First-principles data

Hf3O3N2 in Cm, interstitial H; HSE06 (remark: further charges may be stable); charge-state transition level (+/−) referenced to the VBM 2.85 eV; charge-state transition level (+/−) under the CBM 1.70 eV
monoclinic ordered Hf0.5Zr0.5O2 in Pc, #7, Ti-Ga pair (Ti_Hf–Ga_Hf), ordered alloy; PBE0 (remark: some electrons of Ga_Hf–Ti_Hf(-4) may be the host's own; the host may rearrange around Ga_Hf–Ti_Hf(-4)); charge-state transition level (3−/4−) referenced to the VBM 5.93 eV